According to r2SCAN+rVV10, a (010)-oriented Hg₁₀GdLiSe₄S₈ surface in P1, No. 1 has a surface formation energy of 0.3 J m⁻².

According to PBEsol, with faces that a learned potential relaxed and DFT didn't, Ti₄GeN₃ in R3̄m, No. 166 has a formation energy of a 5 nm nanoparticle from MLIP-relaxed slabs (no DFT relaxation) of -1.436 eV atom⁻¹.

According to r²SCAN, Ag4TiNb3O12 in R3c (remark: the magnetic order is undecided) has a net spin moment of 0.1 Bohr magnetons per atom.

According to r²SCAN, a (011̄8)-oriented NiCoMnTiSb₂ surface in R3m, No. 160 has a surface formation energy of 1.5 J m⁻².

According to r²SCAN, Zn₃Ni₈MnN₃ in P4/mmm, No. 123 has a net spin moment of 0.0 Bohr magnetons per atom.

According to HSE, monoclinic europium molybdate has a theoretical E_gap of 3.1 eV.

According to r2SCAN+rVV10, Ge₅Nb₁₂SiTe₂₄ in P1̄, No. 2 has a calculated density of 6.82 g/cc, an E_hull (compound itself excluded from the hull) of 3 meV per atom and a cohesion energy of 4.51 eV atom⁻¹.

According to r²SCAN, Tl₂Si₂O₇ in C2/m, No. 12 (remark: no self-trapped carrier was found) has an EST (electron) of 0.00 eV.

According to r2SCAN+rVV10, boron monoselenide in R3̄m, No. 166 has a modulus of rigidity of 40 GPa and a Young's modulus (Y) of 95 GPa.

At the r2SCAN+U level, CuNa₃F₆ in Ia3̄, No. 206 shows a bulk modulus B0 of 51 GPa.

According to r²SCAN, a (0001)-oriented W₁₉KN₃₀ surface in P6̄, No. 174 has a workfunction of 2.7 eV.

According to derived from a search for surface states (r2SCAN), GaBe₂PN₄ in Pc, No. 7 has a semi-local surface gap normalised to the bulk value, Eg,surf/Eg,bulk of 54 %.

At the DD-r2SCANH with spin-orbit coupling level, AgCu₂Na₂KP₂ in C2/m, No. 12 shows a minimum direct energy gap less the fundamental gap with the dielectric-dependent hybrid DD-r²SCANH of 0.05 eV.

According to r²SCAN, a (001)-oriented α-bismuth pyrostannate surface in Cc, No. 9 (remark: may be polar) has a surface formation energy of 1.2 J m⁻².

According to r2SCAN+rVV10, MnC₄O₅N in C2/c, No. 15 has a calculated density of 2.04 g/cc, an E_hull (compound itself excluded from the hull) of 560 meV per atom and a cohesion energy of 5.48 eV atom⁻¹.

According to HSE, Ga₄Gd₁₂O₂₃ in Pm, No. 6 has a theoretical Eg (with SOC) of 3.50 eV.